{"compound": "Mo3Cr2MnB4", "space_group": "Pm", "method": "DFT (r2SCAN)", "bulk elastic modulus [GPa]": 267}